Computed values

compound, space group, theory, result
Y2Pt9Ge, P4/mmm, r2SCAN meta-GGA, dNN(Pt–Ge) 2.74 Å; dNN(Pt–Pt) 2.74 Å; dNN(Y–Pt) 2.88 Å
CeSnBr6, C2/m, r2SCAN+rVV10, dNN(Ce–Br) 2.77 Å; dNN(Sn–Br) 2.91 Å
ordered Na1.5Li1.5MnCO7P, P1, r2SCAN+U, dNN(C–O) 1.28 Å; dNN(P–O) 1.53 Å; dNN(Li–O) 1.91 Å; dNN(Mn–O) 2.08 Å; dNN(Na–O) 2.28 Å
ErAgP2Se6, P-31c, r2SCAN+rVV10, dNN(P–Se) 2.19 Å; dNN(Er–Se) 2.83 Å; dNN(Ag–Se) 2.90 Å